Computed values

unsupported (001) nanosheet comprising 6 cationic layers of orthorhombic Pca21-Hf$_{0.5}$Zr$_{0.5}$O$_{2}$, HF coverage of 2 per 26 Å² on each side, polar axis along [001], Hf and Zr on alternating planes, faces identified by the as-cut polarization
functional: LDA on r2SCAN+rVV10 geometries
remark: not checked against measurements; the film left that phase as it relaxed, and what it became depends on the search; sensitive to the arrangement of H
vacuum level on the side the polarization points toward minus that on the opposite side: 0.00 eV

unsupported (011) nanosheet comprising 8 cationic layers of orthorhombic Pca21-ZrO$_{2}$, polarization along c, 1 NH$_{2}$⁻ adsorbed on the positive surface and 1 H⁺ on the negative surface per 38 Å² cell
functional: PBEsol on r2SCAN+rVV10 geometries
remark: not checked against measurements; sensitive to the arrangement of H
vacuum level on the side the polarization points toward minus that on the opposite side: 0.71 eV

free-standing wurtzite (P6_3mc) ZnO(0001) slab with 3 cation layers, 2×2 in-plane cell, positive termination decorated with F⁻ and negative termination with H⁺, 2 of each per 36 Å²
functional: LDA on r2SCAN+rVV10 geometries
remark: not checked against measurements; sensitive to the arrangement of H
vacuum level on the side the polarization points toward minus that on the opposite side: 1.90 eV

unsupported (101) nanosheet comprising 8 cationic layers of orthorhombic Pca21-HfO$_{2}$, top and bottom surfaces each losing 1 O per 36 Å² cell and gaining 2 F per O lost, polar direction c
functional: LDA on r2SCAN+rVV10 geometries
remark: not checked against measurements; it may have no barrier to the lower form; only metastable
vacuum level on the side the polarization points toward minus that on the opposite side: -2.12 eV